r²SCAN gives hexagonal Ni₇Cu₂ (P6̄2m, no. 189) a ΔEf of 0.10 eV per atom.
DFT-LDA predicts that hexagonal YH₂Cl (P6/mmm, no. 191) (remark: doubtful: it includes the strain energy of another functional's geometry) has a ΔEf of -1.25 eV per atom.
r2SCAN+D3(BJ)-ATM predicts that tetragonal Zr₆PtPd (I4/mmm, no. 139) (remark: doubtful: it includes the strain energy of another functional's geometry) has a ΔEf of -0.48 eV per atom.
Measurements on CrSi2 (P6222) find a formation enthalpy of -23 kcal/mol, or -0.332 eV/atom (298 K). PET-OMat-S (machine-learned potential) predicts that orthorhombic CrSi₂ (Fddd, no. 70) has a ΔEf of -0.32 eV per atom.
DFT-LDA gives monoclinic RbNaMgO₂ (C2/c, no. 15) (remark: doubtful: it includes the strain energy of another functional's geometry) a ΔEf of -2.04 eV per atom.
GGA-PBEsol predicts that orthorhombic Pt₃Ni (Pmmm, no. 47) has a ΔEf of -0.02 eV per atom.
HSE06+D3(BJ) gives a freestanding sheet of monoclinic HfTa₂Te₆ (C2/m, no. 12) (1L) (remark: doubtful: it includes the strain energy of another functional's geometry) a ΔEf of -0.35 eV per atom.
MACE-MPA-0 (machine-learned potential) predicts that monoclinic BaSbAsP (C2, no. 5) has a ΔEf of -0.57 eV per atom.